compound & system & theory & remark & distance from the attacked Ta to the leaving O [Å] & distance from the attacked Ta to the molecule's attacking H [Å] & distance from the molecule's attacking H to the transferred H [Å] & distance from the leaving O to the transferred H [Å] \\
\hline
vitreous Ta$_{2}$O$_{5}$ & reaction Ta-O + H2 → Ta-H + H-O of one molecule with one Ta-O bond, with the unreacted molecule adjacent to a single typical 2.05 Å bond, target Ta 6-fold coordinated by O, leaving O 3-fold by Ta at 108° and 124° to the bond & r²SCAN+rVV10 & a learned potential made the glass & 2.06 & 3.39 & 0.74 & 2.37 \\